DFT results

Calculations on the Y/GaP(110) metal-semiconductor junction with r2SCAN yield an interfacial energy σ of -3.47 J m-2.
With r2SCAN, we obtain for the Ti/CdSe(0001) metal-semiconductor junction an interfacial energy σ of -0.971 J m-2.